Simulation summary

NH2(ads) on NH-precovered Ir(211) with a NH areal density of 9.1 × 10^14 cm⁻², slab cell with a surface area of 1.09 nm²; rev-vdW-DF2 (remark: the layer rearranges into a higher form than its reference, and a lower one may exist); shortest bond from adsorbate N to surface Ir 2.08 Å; N-H bond length within the adsorbate 1.02 Å